compound	system	functional	remark	result
t-HfO₂:Zn (P42/nmc) with 9.38% Zn on the cation sublattice and 4.69% charge-compensating V_O on the O sublattice	fully relaxed, single Hf₂₉Zn₃O₆₁ SQS	HSE06 on r2SCAN+rVV10 geometries	the same calculation in r2SCAN+rVV10 missed its lab check; the tetragonal cell is distorted, and is tetragonal only on average	energy relative to the polar Pca21 phase -33.4 meV per formula unit
a-SiCN:H with 39 at.% H (modeled as Si₃₆N₂₂C₂₈H₅₄)	reaction Si-H + H2 → Si-H + H2 of one molecule with one Si-H bond, at one 1.48 Å bond picked as typical, with the attacked Si bonded to 1 H, 1 N and 2 C, and the leaving H to 1 Si, with the molecule beside it, before it reacts	r2SCAN+rVV10	the glass is a bond-switching model	distance from the attacked Si to the leaving H 1.48 Å; distance from the attacked Si to the molecule's attacking H 4.90 Å; distance from the molecule's attacking H to the transferred H 0.75 Å; distance from the leaving H to the transferred H 4.93 Å